rhombohedral KErO2 (space group No. 166)
functional: DFT (r2SCAN)
remark: 4f moments left out
net moment: 0.00 μB/atom

tetragonal K6O (space group No. 139)
functional: DFT (r2SCAN)
net moment: 0.00 μB/atom

tetragonal LiLuMg18Se16S4 (space group No. 123)
functional: r²SCAN+rVV10
computed band gap: 2.52 eV

1T-LiTiS2 (space group P-3m1), (01-11) surface
functional: DFT (r2SCAN)
surface energy: 0.61 J/m2